According to PET-OMat-S (machine-learned potential), monoclinic ordered AlAs0.25Sb0.75 [Cm] ((010) in-plane biaxial strain of +0.75%) has a cell volume per atom of 29 Å³ per atom.

At the PET-OMat-S (machine-learned potential) level, TiCoNiSi6 [P3m1] shows a minimum optical phonon frequency ω_min at the Γ point (imaginary modes negative) of 113.0 cm^-1.